Calculations on the band of the bend of OH bonded to Si (mixed with the motion of the slab's own bonds; the higher in wavenumber of 2 such; one mode per cell) at the reacting site before the step O-H* + SiH3(NiPr2) → O-SiH3* + HNiPr2 on α-cristobalite SiO2(101) with 4.9 single silanols per nm² (1.6 nm² cell) with DFT (PBEsol) (remark: such values missed their lab check in r2SCAN+rVV10) yield a harmonic frequency of 990 1/cm.